First-principles data

According to DFT-PBEsol, KPtO₆I (112̄0) (space group P312) (10.4 Å film) has a surface formation energy of 0.97 J/m^2.
At the DFT-PBEsol level, MgCdTe₂ (112̄0) (space group R3m) (4.6 Å film) shows a surface formation energy of 0.27 J/m^2.
At the DFT-r2SCAN level, the (001) surface of TaNiGe (space group Pnma) (10.7 Å film) shows a surface formation energy of 2.58 J/m^2.
At the PET-OMAD-S (machine-learned potential) level, RhSn (112̄0) (space group P6₃/mmc) (7.8 Å film) shows a surface formation energy of 1.43 J/m^2.